Cu diffusion in bulk hcp Ru by DFT-r2SCAN (remark: this method missed its lab check) => migration energy of the Cu–vacancy pair on Ru sites 2.12 eV